Calculated properties

## monoclinic GdCr2SbO6 (space group Pc), gap: HSE06, wavelength: 589, thickness: 500
r2SCAN with independent particles and HSE06's gap results
polarization anisotropy of the absorption onset: 0.07 eV
α(589 nm): 0.00 per μm
theoretical maximum solar cell efficiency for a film 500 nm thick: 0.7 %
high-frequency dielectric constant ε∞ in the independent-particle approximation: 5.44
constringence: 21.2